Calculated properties

compound  space group  functional  formation energy [eV atom⁻¹]
Co2O3  R-3c  DFT (r2SCAN)  -1.3
LiCrSe2  I41/amd  r²SCAN+rVV10  -1.0
YPd2Be3  Cmmm  DFT (r2SCAN)  -0.6
KAuSe  Cmme  r²SCAN+rVV10  -0.8
Ba2CaPbF8  I4/mmm  DFT (r2SCAN)  -3.8
BaSi4H2  P-3m1  HSE06+D3  -0.1
YbCuSi  P63/mmc  DFT (r2SCAN)  -0.6
LuOs3B  Pm-3m  DFT (r2SCAN)  -0.1